With transition-state theory on HSE06-D3(BJ)//r2SCAN+rVV10, we obtain for the reaction GaCl3 → GaCl2* + Cl* at a full inhibitor layer of aniline (bound by aniline + OH* → C6H6N* + H2O; 4.2 per nm²) on non-crystalline HfO2 with 6.7 surface OH groups per square nanometer (A = 1.19 nm², P = 10 Pa) (remark: not checked against measurements; from a constrained structure, not a true saddle; one patch of a glass that a learned potential made; the constraint may raise the top; the product can fall back, so it assumes a further step that takes 1 s; with estimated vibrations) a log10 of the site-normalised net rate (s⁻¹) at 150 °C, parallel reactions not considered of -10.9, a log10 of the site-normalised net rate (s⁻¹) at 250 °C, parallel reactions not considered of -11.4 and a log10 of the site-normalised net rate (s⁻¹) at 350 °C, parallel reactions not considered of -11.7.